crystal  symmetry  case  theory  result
Ta2GaC MAX phase  P63/mmc  Na substituting for Ta, 1 in 16  MS-PBEl  N(E) within ~0.4 eV of EF 0.323 states/eV per atom
NbW₄MoC₆  No. 187  neutral Mo-on-W antisite (Mo_W) (site 2 of 2), 48 atoms per supercell  HSE06  N(E) within ~0.4 eV of EF 0.212 states/eV per atom
Ta2W  Cmcm  -  HISS  calculated bandgap energy 0.00 eV
wurtzite ZnTe  -  Ag replacing Zn (Ag_Zn), sublattice concentration 1/18  PBEsol  substitution energy E_sub 1.16 eV